CsBC (space group P6₃/mmc) by TM (remark: doubtful) → n at 589 nm 2.975, n at 193 nm 2.324
ordered K₀.₇₅Rb₀.₂₅F (space group Cmmm) by r2SCAN+D4 (remark: without LO-TO splitting) → maximum zone-center phonon frequency (no LO-TO splitting) 272 1/cm